Calculated properties

Within DFT-r2SCAN, Lu$_2$RuO$_6$ in #61 is found to have a volume of 12.2 Å³/atom.
Within DFT-r2SCAN, Sc10Ti13N27 in Cm is found to have a volume of 11.0 Å³/atom.
Within DFT-r2SCAN, La2In3N5 in P21 is found to have a volume of 17.8 Å³/atom.
CoSiTe$_4$ in #1 (ISPIN = 1) was studied in r2SCAN+rVV10, where its volume equals 26.4 Å³/atom.